Simulation summary

At the HSE level, Cd substituting for Mg in MgY3O (R-3m) (1 in 7) shows a ΔE$_{sub}$ of -0.72 eV. According to HSE, a bromine-on-selenium substitution in a sheet of Sn$_2$Te$_2$Se (1 out of 7) has a ΔE$_{sub}$ of -0.26 eV. According to PET-OMat-S (machine-learned potential), Ti substituting for In in In2S3 (R-3c) (1 in 16) has a ΔE$_{sub}$ of -1.83 eV. According to r²SCAN, a nickel-on-tin substitution in Cu$_3$Sn (P6$_3$/mmc, #194) (1 out of 6) (remark: doubtful) has a ΔE$_{sub}$ of 0.52 eV. According to GGA-PBEsol, a zirconium-on-yttrium substitution in YCu$_4$ (Fmmm, #69) (1 out of 6) has a ΔE$_{sub}$ of 0.29 eV. At the PBEsol+D3(BJ) level, a gold-on-magnesium substitution in BaMgF$_4$ (Cmcm, #63) (1 out of 4) (remark: doubtful: it includes the strain energy of another functional's geometry) shows a ΔE$_{sub}$ of 9.43 eV. At the BEEF-vdW level, a silicon-on-oxygen substitution in cubic SrTiO$_3$ (Pm$\bar{3}$m, #221) (1 out of 24) (remark: doubtful: it includes the strain energy of another functional's geometry) shows a ΔE$_{sub}$ of 10.78 eV. According to HSE, a lithium-on-mercury substitution in stannite Cu$_2$HgSnS$_4$ (1 out of 4) (remark: doubtful: it includes the strain energy of another functional's geometry) has a ΔE$_{sub}$ of -1.32 eV. At the MACE-MPA-0 (machine-learned potential) level, a hafnium-on-tantalum substitution (site 3 of 3) in ZrTa$_5$Al$_2$C$_4$ (P$\bar{3}$m1, #164) (1 out of 20) shows a ΔE$_{sub}$ of -0.64 eV. At the r2SCAN+rVV10 level, a cobalt-on-iridium substitution in IrPd$_7$ (Fm$\bar{3}$m, #225) (1 out of 4) (remark: doubtful) shows a ΔE$_{sub}$ of -0.47 eV. According to HSE06+D3(BJ), N substituting for C in Nb2CSSe (P3m1) (1 in 7) has a ΔE$_{sub}$ of -0.76 eV. At the SG4 level, a zinc-on-gallium substitution in YPd$_3$Ga$_4$ (P4/mmm, #123) (1 out of 16) (remark: doubtful: it includes the strain energy of another functional's geometry) shows a ΔE$_{sub}$ of 0.42 eV.